DFT results

crystal	functional	distance to the nearest Mo atom (at the easiest hop's saddle) [Å]	height above the clean surface's outermost atom (at the easiest hop's saddle) [Å]	Bader charge (at the easiest hop's saddle) [e]	magnitude of its Hirshfeld spin moment (at the easiest hop's saddle) [μB]
single Ge atom adsorbed on Mo(110)	r2SCAN+rVV10	2.49	2.01	-0.30	0.00